At the DFT (r2SCAN) level, Hf3C2As2 (space group R-3m) shows a magnetic moment of 0.0 μB/atom.
At the r2SCAN+rVV10 level, a neutral tellurium-site vacancy in cubic SrLaBiTe (space group F-43m) shows a change in net magnetic moment per vacancy of 1.01 Bohr magnetons.
At the DFT (r2SCAN) level, tetragonal ZrCuH (111) (space group P4/nmm) shows an E_surf of 1.8 J m-2.
At the DFT (r2SCAN) level, monoclinic magnesium diarsenate (space group P21/c) shows a rigidity modulus of 53 GPa and an elastic modulus (E) of 135 GPa.
At the r2SCAN+rVV10 level, monoclinic CaYGaGeO6 (100) (space group P21) shows an E_surf of 1.7 J m-2.
At the hybrid DFT (HSE06) level, orthorhombic K47Mg8Hg2I63 (space group Pmm2) shows a calculated energy band gap of 2.0 eV.
At the HSEsol level, monoclinic Ca36N11Te18F (space group C2) shows a calculated energy band gap of 0.8 eV.
According to r2SCAN+rVV10, orthorhombic InAl2Sb3 (space group Cmc21) has a bulk elastic modulus of 53 GPa.
At the r2SCAN+rVV10 level, orthorhombic BiGaS3 (space group Pcca) shows a calculated minimum direct energy gap of 1.83 eV.
According to the study of adsorption in HSE06+D4 (starting from r2SCAN+rVV10's structures), the (0001) surface of K2TiSb2S6 (space group P-3) (slab: large) has an adsorption energy ΔE_H calculated with HSE06+D4 of 0.34 eV.
According to r2SCAN, harmonic, orthorhombic Ba2LuZrHO5 (space group Pmma) has a lowest Γ-point optical phonon frequency (r2SCAN, negative if imaginary) of 43 cm-1, a frequency of the top phonon branch at Γ at the r2SCAN level, ignoring LO-TO splitting of 1635 cm-1, a DFT (r2SCAN) frequency of the lowest-lying period-doubling lattice mode (imaginary taken as negative) of 48 cm-1, a largest-magnitude imaginary frequency in the r2SCAN phonon spectrum (shown as negative, 0 if none) of 0 cm-1, a phonon cutoff frequency from r2SCAN of 1635 cm-1 and a first moment of the normalized r2SCAN phonon density of states of 324 cm-1.
According to r2SCAN+rVV10, monoclinic LiTeO2Br (space group P21/m) has a bulk elastic modulus of 44 GPa.